compound & space group & case & method & remark & result \\
\hline
Ba₂Ge₂RhRu & P4̄m2, #115 & uniaxial strain ∥ [100]: +1% & vdW-DF-C09 & - & electronic DOS in a window of about ±0.2 eV centered on the Fermi energy 0.569 states/eV per atom; strain-induced change in total energy 0.747 meV atom⁻¹; uniaxial stress (tension positive) 0.971 GPa \\
Mo₂SnTi & Ama2, #40 & - & revTPSS & - & electronic DOS in a window of about ±0.2 eV centered on the Fermi energy 0.561 states/eV per atom \\
Au₂CaSrZn & Imm2, #44 & ε = +2% along [001], all other strain components zero & DFT (PBEsol) & - & electronic DOS in a window of about ±0.2 eV centered on the Fermi energy 0.460 states/eV per atom; strain-induced change in total energy 2.381 meV atom⁻¹; uniaxial stress (tension positive) 1.542 GPa \\
CrB-type BNi & - & shear strain of +3% between the [010] and [100] directions & DFT (PBEsol) & - & electronic DOS in a window of about ±0.2 eV centered on the Fermi energy 0.287 states/eV per atom; mean carrier speed at the Fermi energy 4.544 10⁵ m/s; strain-induced change in total energy 3.064 meV atom⁻¹; shearing stress (τ) 4.184 GPa \\
HfTa3C2As2 & P3m1 & - & vdW-DF3-opt1 & - & electronic DOS in a window of about ±0.2 eV centered on the Fermi energy 0.247 states/eV per atom \\
vulcanite CuTe & Pmmn & +4.5% biaxial strain in the (001) plane, other dimensions held & r2SCAN+rVV10 & doubtful & electronic DOS in a window of about ±0.2 eV centered on the Fermi energy 0.413 states/eV per atom \\
AlAs₂Ga₂N & P3m1, #156 & - & DFT (r2SCAN) & - & electronic DOS in a window of about ±0.2 eV centered on the Fermi energy 0.078 states/eV per atom \\
AuCdRhY & Pmmm, #47 & - & rev-vdW-DF2 & - & electronic DOS in a window of about ±0.2 eV centered on the Fermi energy 0.592 states/eV per atom; mean carrier speed at the Fermi energy 5.112 10⁵ m/s \\
EuGe2-type BaSi₂ & - & biaxially strained by -2.25% in the (112̄0) plane, cell otherwise fixed & DFT-LDA & - & electronic DOS in a window of about ±0.2 eV centered on the Fermi energy 0.351 states/eV per atom; mean carrier speed at the Fermi energy 5.923 10⁵ m/s; ħω_p (directional average) 4.035 eV \\
La₂MgZn & Fm3̄m, #225 & - & HISS & - & electronic DOS in a window of about ±0.2 eV centered on the Fermi energy 0.833 states/eV per atom; mean carrier speed at the Fermi energy 3.728 10⁵ m/s; shear modulus (VRH average) 23.44 GPa; aggregate Young's modulus Y (VRH) 58.92 GPa; C11 56.26 GPa; C12 32.47 GPa \\
ZrZnGa2 & P4/mmm & - & hybrid DFT (HSE06) & - & electronic DOS in a window of about ±0.2 eV centered on the Fermi energy 0.223 states/eV per atom; mean carrier speed at the Fermi energy 9.574 10⁵ m/s; shear modulus (VRH average) 73.21 GPa; aggregate Young's modulus Y (VRH) 179.3 GPa; C11 203.3 GPa; C12 56.78 GPa \\
Au₂In & Fd3̄m, #227 & - & OFR2 & - & electronic DOS in a window of about ±0.2 eV centered on the Fermi energy 0.432 states/eV per atom \\
C₃CrTiW & P3m1, #156 & - & DFT (PBEsol) & - & electronic DOS in a window of about ±0.2 eV centered on the Fermi energy 0.553 states/eV per atom; DOS spin polarization near EF 30.09 %; shear modulus (VRH average) 176.4 GPa; aggregate Young's modulus Y (VRH) 442.3 GPa; C11 527.9 GPa; C12 172.7 GPa \\
Eu₄OSb₂ & I4/mmm, #139 & - & optB86b-vdW+U & - & electronic DOS in a window of about ±0.2 eV centered on the Fermi energy 0.027 states/eV per atom; DOS spin polarization near EF 97.79 %; largest atomic spin magnetic moment 6.750 μ_B \\
Mo3Rh & Fm-3m & - & HISS & - & electronic DOS in a window of about ±0.2 eV centered on the Fermi energy 1.469 states/eV per atom; mean carrier speed at the Fermi energy 3.184 10⁵ m/s \\
MgY3N & Pm-3m & on the lattice of MgSc3N & DFT (r2SCAN) & - & electronic DOS in a window of about ±0.2 eV centered on the Fermi energy 0.698 states/eV per atom \\
BaLa & P3̄m1, #164 & - & hybrid DFT (HSE06) & - & electronic DOS in a window of about ±0.2 eV centered on the Fermi energy 1.272 states/eV per atom; shear modulus (VRH average) 7.18 GPa; aggregate Young's modulus Y (VRH) 18.55 GPa; C11 27.93 GPa; C12 12.45 GPa; C13 4.95 GPa \\
CV₂ & P3̄m1, #164 & - & DFT-LDA & - & electronic DOS in a window of about ±0.2 eV centered on the Fermi energy 0.574 states/eV per atom; mean carrier speed at the Fermi energy 2.232 10⁵ m/s \\
TiNb2CN2 & I4/mmm & - & HISS & - & electronic DOS in a window of about ±0.2 eV centered on the Fermi energy 0.250 states/eV per atom \\
Mo₅Nb₂Ta & I4/mmm, #139 & - & HSE12+SOC & - & electronic DOS in a window of about ±0.2 eV centered on the Fermi energy 0.413 states/eV per atom \\
Ag₃AuCa₂ & R3̄m, #166 & at the lattice parameters of Ca₂Pd₃Au & r2SCAN+rVV10 & - & electronic DOS in a window of about ±0.2 eV centered on the Fermi energy 0.558 states/eV per atom \\
NiAu2AgIn & P3m1 & - & DFT-LDA & - & electronic DOS in a window of about ±0.2 eV centered on the Fermi energy 0.495 states/eV per atom \\
As₂BaCuSr & Cmc2₁, #36 & shear strain of +3% between the [001] and [010] directions & DFT (r2SCAN) & doubtful: it relaxed to a cell whose proportions differ from the given one's by over 8% & electronic DOS in a window of about ±0.2 eV centered on the Fermi energy 0.592 states/eV per atom; strain-induced change in total energy 1.524 meV atom⁻¹; shearing stress (τ) 0.555 GPa \\
Mo₄TaZr & F4̄3m, #216 & at the lattice parameters of HfZrMo₄ & DFT (r2SCAN) & - & electronic DOS in a window of about ±0.2 eV centered on the Fermi energy 0.568 states/eV per atom \\
LaPtGe3 & I4mm & +1.5% uniaxial strain along [001] & MGGAC & - & electronic DOS in a window of about ±0.2 eV centered on the Fermi energy 0.243 states/eV per atom \\
Al₃Fe₂ & P3̄m1, #164 & - & hybrid DFT (HSE06) & not the ground state & electronic DOS in a window of about ±0.2 eV centered on the Fermi energy 0.188 states/eV per atom; DOS spin polarization near EF -14.35 %; largest atomic spin magnetic moment 2.730 μ_B \\
Mn₃Mo & Immm, #71 & biaxially strained by -2.4% in the (001) plane, cell otherwise fixed & optB86b-vdW & - & electronic DOS in a window of about ±0.2 eV centered on the Fermi energy 1.476 states/eV per atom; mean carrier speed at the Fermi energy 2.461 10⁵ m/s; DOS spin polarization near EF 41.06 %; largest atomic spin magnetic moment 1.315 μ_B \\
AlPtW & P4/nmm, #129 & - & DFT-LDA & - & electronic DOS in a window of about ±0.2 eV centered on the Fermi energy 0.414 states/eV per atom \\
GaSe₂Y₃ & Immm, #71 & (001) biaxial strain, ε = -1% & DFT (r2SCAN) & - & electronic DOS in a window of about ±0.2 eV centered on the Fermi energy 0.197 states/eV per atom; strain-induced change in total energy 2.203 meV atom⁻¹; average of the two in-plane principal stresses (tension taken as positive) -1.455 GPa \\
Ni₃S & Cmcm, #63 & at the lattice parameters of Pd₃S & vdW-DF-cx & - & electronic DOS in a window of about ±0.2 eV centered on the Fermi energy 1.736 states/eV per atom \\
Cu₂Ni & C2/m, #12 & - & vdW-DF3-opt2 & - & electronic DOS in a window of about ±0.2 eV centered on the Fermi energy 0.721 states/eV per atom \\
Y3Ir2Zn & P4/mmm & - & r2SCAN+D3(BJ)-ATM & doubtful & electronic DOS in a window of about ±0.2 eV centered on the Fermi energy 0.514 states/eV per atom \\